{"formula": "tetragonal CuInSn2P4", "sg": "#82", "case": "+2.4% [001] uniaxial strain", "xc": "PET-MAD-S 1.6 (machine-learned potential)", "strain energy Es [meV atom⁻¹]": 2.448, "uniaxial stress (tension positive) [GPa]": 1.426}
{"formula": "Pr3GaC", "sg": "Pm-3m", "xc": "PBE+U", "DOS within ~0.2 eV of EF [states/eV per atom]": 0.618, "spin polarization near the Fermi level [%]": 0.60, "max. atomic spin moment ms [μ_B]": 1.945}
{"formula": "rocksalt silver fluoride", "xc": "PBE+D4", "mean Fermi velocity ⟨vF⟩ [10⁵ m/s]": 2.043}
{"formula": "tetragonal CdSnO2", "sg": "#99", "xc": "PBE", "calculated energy band gap [eV]": 0.62}
{"formula": "litharge (lead(II) oxide)", "xc": "rev-vdW-DF2", "lowest optical-branch frequency at the BZ center (negative for an imaginary mode) [cm^-1]": 81.73}
{"formula": "wurtzite gallium arsenide", "xc": "LDA", "GH [GPa]": 45.26, "isotropic Young's modulus in the Voigt–Reuss–Hill (VRH) scheme [GPa]": 112.9, "c11 [GPa]": 141.2, "c12 [GPa]": 48.32, "c13 [GPa]": 31.31, "observed": "GaAs (F-43m): shear modulus = 47 GPa (polycrystal, 298 K), Young's modulus = 117 GPa"}
{"formula": "tetragonal Ba2PbSnO6", "sg": "#123", "case": "-0.5% [110] uniaxial strain", "xc": "r2SCAN", "remark": "doubtful: the average over energy may be far from the value at the Fermi level itself, and can even change the other way", "DOS within ~0.2 eV of EF [states/eV per atom]": 0.191}
{"formula": "monoclinic Si3Ge3N8", "sg": "#6", "case": "biaxially strained by +2.4% in the (001) plane", "xc": "PBE", "unit cell dimension a [Å]": 8.057, "unit cell dimension b [Å]": 3.086, "unit-cell edge length c [Å]": 7.841, "crystal density [g/cm3]": 4.106, "average nearest-neighbor distance [Å]": 1.784, "minimum first-shell distance around Si [Å]": 1.739}
{"formula": "MgS", "sg": "P63mc", "case": "+2% biaxial strain in the (0001) plane, other dimensions held", "xc": "PBE+D3(BJ)", "directionally averaged hole effective mass (harmonic mean) [mₑ]": 0.679, "strain energy Es [meV atom⁻¹]": 7.313, "average in-plane stress (σxx + σyy)/2 (tensile > 0) [GPa]": 2.600}
{"formula": "MgCdZn4O6", "sg": "Cm", "xc": "PBEsol", "effective mass of electrons [mₑ]": 0.15}
{"formula": "hexagonal TiMoN2", "sg": "#194", "xc": "PBEsol", "lowest optical-branch frequency at the BZ center (negative for an imaginary mode) [cm^-1]": 133.2}
{"formula": "cubic perovskite strontium titanate", "case": "ε = +2.4% along [111], all other strain components zero", "xc": "PBE", "calculated direct gap Eg,dir [eV]": 2.020, "observed": "unstrained SrTiO3 (cubic perovskite, Pm-3m): smallest direct gap = 3.75 eV (Γ-Γ)"}
{"formula": "Bi2S3 (bismuth sulfide)", "case": "2D form, +6% uniaxial strain along the shortest lattice vector", "xc": "PBE", "ionization potential [eV]": 6.43}
{"formula": "rhombohedral InAlN2", "sg": "#166", "xc": "PBE", "calculated energy band gap [eV]": 1.95, "observed": "Al0.5In0.5N (alloy, wurtzite, P63mc): optical gap = 2.56 eV (film, sputtered on sapphire, degenerate n-type 10^20-10^21 cm-3, Burstein-Moss shifted)"}
{"formula": "monoclinic Cd2SSe", "sg": "#12", "case": "biaxially strained by +0.75% in the (100) plane", "xc": "PET-OMat-S (machine-learned potential)", "strain energy Es [meV atom⁻¹]": 0.691, "average in-plane stress (σxx + σyy)/2 (tensile > 0) [GPa]": 0.662}
{"formula": "orthorhombic GeF2 (germanium difluoride)", "sg": "#62", "xc": "vdW-DF", "calculated energy band gap [eV]": 4.26}